DFT results

MgCd3Hg2Se6 (P3m1) by r²SCAN+D3(BJ)-ATM+SOC => cell volume per atom 28 Å³ per atom
Ba2CuZnAl2 (P-6m2) by PET-OMAD-S (machine-learned potential) => arithmetic mean of the Voigt and Reuss shear moduli 11.77 GPa, modulus of elasticity (Hill average) 31.99 GPa, stiffness matrix element C11 57.80 GPa, stiffness matrix element C12 41.59 GPa, stiffness matrix element C13 24.89 GPa, stiffness matrix element C33 49.29 GPa
Pd4AuSn (C2/m) by DFT-HSE06 => lowest zone-center optical phonon frequency (negative if imaginary) 94.15 1/cm
Pb2TiNbO6 (P4/mmm), (001)-plane biaxial strain: +1% by DFT-PBEsol => cell volume per atom 13 Å³ per atom